isolated slab with 6 metal-atom layers built from bulk P21/c ZrO2 in the (001) orientation, NH groups replacing surface oxygen one for one, 2 per 27 Å² on each face / r²SCAN+rVV10 (remark: not checked against measurements) / mean cation Bader charge in cation layer 1 (counted from the surface, mean of both faces) 2.53 e / mean cation Bader charge in cation layer 2 (counted from the surface, mean of both faces) 2.64 e / mean cation Bader charge in cation layer 3 (counted from the surface, mean of both faces) 2.67 e
a free-standing (001) film of 5 cation layers cut from tetragonal (P42/nmc) HfO2, indexed on a 3.6 × 3.6 × 5.2 Å cell, bare / r²SCAN+rVV10 (remark: not checked against measurements; it may have no barrier to the lower form; only metastable) / mean cation Bader charge in cation layer 1 (counted from the surface, mean of both faces) 2.59 e / mean cation Bader charge in cation layer 2 (counted from the surface, mean of both faces) 2.65 e / mean cation Bader charge in cation layer 3 (counted from the surface, mean of both faces) 2.66 e
isolated slab with 12 metal-atom layers built from bulk P21/c Hf0.5Zr0.5O2 in the (001) orientation, Hf planes alternating with Zr planes, no capping or adsorbates / r²SCAN+rVV10 (remark: not checked against measurements) / mean cation Bader charge in cation layer 1 (counted from the face with the higher vacuum level) 2.60 e / mean cation Bader charge in cation layer 2 (counted from the face with the higher vacuum level) 2.66 e / mean cation Bader charge in cation layer 3 (counted from the face with the higher vacuum level) 2.66 e / mean cation Bader charge in cation layer 4 (counted from the face with the higher vacuum level) 2.66 e / mean cation Bader charge in cation layer 5 (counted from the face with the higher vacuum level) 2.66 e / mean cation Bader charge in cation layer 6 (counted from the face with the higher vacuum level) 2.66 e